Crystal; Symmetry; Functional; Result
Sr2RhGa2; C2/m, no. 12; r2SCAN; "Bader partial charge averaged over Sr sites 1.29 e; Bader partial charge averaged over Rh sites -1.31 e; Bader partial charge averaged over Ga sites -0.64 e"
Y2RhSbO7; Imma; r2SCAN; "Bader partial charge averaged over Y sites 2.27 e; Bader partial charge averaged over Rh sites 1.39 e; Bader partial charge averaged over Sb sites 3.05 e; Bader partial charge averaged over O sites -1.28 e"